We ran DFT (r2SCAN) on Pd4PtBi2 [C2/m] and found that its real dielectric function ε1(633 nm) is -5.6 and its ε″(633 nm) is 21.